DFT results

| Compound | Space group | Method | Remark | Result |
|---|---|---|---|---|
| CsGaAsH | P3m1 | PBEsol | doubtful: two programs disagree under PBEsol | hole effective mass (harmonic mean over directions) 0.887 m_e |
| BaCaPtO3 | C2/m | vdW-DF2 | - | hole effective mass (harmonic mean over directions) 2.010 m_e |
| Sc2SrSnO6 | R3 | LDA | doubtful | hole effective mass (harmonic mean over directions) 2.409 m_e |
| In4AlAs2P3 | Imm2 | PBEsol | - | hole effective mass (harmonic mean over directions) 0.111 m_e; isotropic shear modulus μ (Hill approximation) 32.03 GPa; Hill-averaged Young's modulus 82.63 GPa; Hill-averaged Poisson ratio 0.290; theoretical Vickers hardness (Hv, empirical model) 4.836 GPa |
| PbMg4SeTe4 | I4/mmm | HLE17 | doubtful | hole effective mass (harmonic mean over directions) 0.514 m_e |
| Ba3HfTi2O9 | P-3m1 | MGGAC | doubtful | hole effective mass (harmonic mean over directions) 1.242 m_e |
| Cs2Rb2AuI3 | Cmmm | WC | doubtful | hole effective mass (harmonic mean over directions) 1.364 m_e |
| Mg2PbSe4 | I-42m | r2SCAN | - | hole effective mass (harmonic mean over directions) 0.476 m_e |
| SrZnOTe | P6_3mc | PBEsol | - | hole effective mass (harmonic mean over directions) 0.307 m_e; isotropic shear modulus μ (Hill approximation) 25.95 GPa; Hill-averaged Young's modulus 66.69 GPa; c11 101.2 GPa; c12 46.69 GPa |
| Be3Zn3TeSe5 | Cm | r2SCAN | - | hole effective mass (harmonic mean over directions) 0.347 m_e; highest Γ-point phonon frequency of the simulation cell 496.0 cm^-1; ΔH_mix relative to BeZnTe2 (R3m) and BeZnSe2 (R3m) 32.07 meV per atom |
| Cs3Rb5S4 | Pm | PBEsol | doubtful | hole effective mass (harmonic mean over directions) 2.482 m_e |
| BaSb2Te4 | R-3m | rVV10 | doubtful: the gap is so narrow that the bands may be inverted | hole effective mass (harmonic mean over directions) 0.168 m_e |